crystal; symmetry; case; functional; remark; surface energy [J/m²]; measured
zirconium niobium carbide Zr5NbC5; #12; (100)-oriented surface, 14.7-Å-thick slab; DFT-HSE06; doubtful: it includes the strain energy of another functional's geometry; 3.77; -
SrPtPoO6; P312; (11-20) surface, 8.1 Å film; DFT-PBEsol; doubtful: the cell isn't fully relaxed; 1.28; -
(110)-oriented intermetallic ScAuAg surface; #107; 7.4-Å-thick slab; DFT-HSE06; doubtful: it includes the strain energy of another functional's geometry; 1.22; -
barium manganese rhodium phosphide BaMnRhP2; #119; (100)-oriented surface, 5.9-Å-thick slab; SOGGA; doubtful: it includes the strain energy of another functional's geometry; 1.52; -
Hf2As; P-62m; (10-10) surface, 18.7 Å film; r2SCAN+SOC; -; 1.43; -
bismuth aluminum telluride BiAlTe3; #11; (001)-oriented surface, 21.4-Å-thick slab; DFT-HSE06; -; 0.29; -
Zr4CN3; P4/mmm; (110) surface, 11.5 Å film; r2SCAN+D3(BJ); -; 1.99; -
(111)-oriented Ni6BSn2 surface; #225; 13.0-Å-thick slab; DFT-r2SCAN; -; 1.35; -
(100)-oriented intermetallic Co2PdNi surface; #119; 5.4-Å-thick slab; EAM (force field); -; 1.85; -
scandium vanadium oxide Sc2V2O7; #12; (010)-oriented surface, 8.9-Å-thick slab; MACE-MPA-0 (machine-learned potential); -; 1.15; -
La5In3; I4/mcm; (101) surface, 11.0 Å film; r2SCAN+SOC; doubtful: it includes the strain energy of another functional's geometry; 0.83; -
thallium iodide TlI3; #62; (001)-oriented surface, 4.8-Å-thick slab; optPBE-vdW; doubtful: it includes the strain energy of another functional's geometry; 0.17; -
silver fluoride AgF2; #140; (101)-oriented surface, 11.1-Å-thick slab; DFT (LDA); doubtful: it includes the strain energy of another functional's geometry; 0.48; -
(010)-oriented ZnSiO3 surface; #30; 3.6-Å-thick slab; DFT-r2SCAN; -; 1.18; -
(100)-oriented intermetallic Ca2Pb surface; #62; 14.7-Å-thick slab; DFT-PBEsol; -; 0.67; -
(100)-oriented intermetallic Pt2PdNi6 surface; #136; 11.5-Å-thick slab; DFT-PBEsol; -; 2.58; -
scandium silver arsenide ScAgAs2; #129; (101)-oriented surface, 10.7-Å-thick slab; r2SCAN+SOC; doubtful: it includes the strain energy of another functional's geometry; 1.05; -
(0001)-oriented intermetallic Ta2W3Mo2 surface; #166; 12.9-Å-thick slab; PET-OMat-S (machine-learned potential); -; 3.64; -
chromium bromide CrBr2; #136; (001)-oriented surface, 9.4-Å-thick slab; vdW-DF-cx; doubtful: it includes the strain energy of another functional's geometry; 0.69; -
(110)-oriented face-centered cubic Ni surface; -; 7.3-Å-thick slab; MACE-MPA-0 (machine-learned potential); -; 3.20; Ni (Fm-3m): mean surface energy 1.9 J/m² (solid-vapour, near melting point)
cobalt nickel silicide CoNi4Si10; #87; (101)-oriented surface, 9.1-Å-thick slab; SevenNet-l3i5 (machine-learned potential); -; 1.18; -
zirconium tin oxide ZrSnO4; #15; (001)-oriented surface, 5.7-Å-thick slab; DFT (LDA); doubtful: it includes the strain energy of another functional's geometry; 1.84; -
BaAg4Sb2; P42/mnm; (100) surface, 4.2 Å film; r2SCAN+SOC; -; 0.66; -
lanthanum palladium gold germanide LaPdAuGe2; #129; (100)-oriented surface, 8.8-Å-thick slab; vdW-DF-cx; doubtful: it includes the strain energy of another functional's geometry; 1.40; -
barium indium telluride BaIn2Te4; #125; (100)-oriented surface, 12.7-Å-thick slab; DFT-r2SCAN; -; 0.21; -
(11-20)-oriented CrNbCN surface; #160; 6.1-Å-thick slab; HSE12s; doubtful: it includes the strain energy of another functional's geometry; 4.17; -
bismuth indium selenide BiInSe3; #62; (001)-oriented surface, 13.5-Å-thick slab; DFT-r2SCAN; -; 0.10; -
(100)-oriented ScSbTe surface; #139; 10.3-Å-thick slab; r2SCAN+D3(BJ); -; 0.86; -
(11-20)-oriented InGa4NAs4 surface; #160; 7.8-Å-thick slab; DFT-PBEsol; -; 0.62; -
(001)-oriented intermetallic Ni2Cu surface; #15; 6.1-Å-thick slab; HSEsol; doubtful: it includes the strain energy of another functional's geometry; 1.47; -
strontium calcium indium nitride SrCaInN; #63; (001)-oriented surface, 4.9-Å-thick slab; PET-MAD-S 1.6 (machine-learned potential); -; 0.62; -
francium sodium hydride FrNaH2; #129; (100)-oriented surface, 4.5-Å-thick slab; DFT-r2SCAN; -; 0.22; -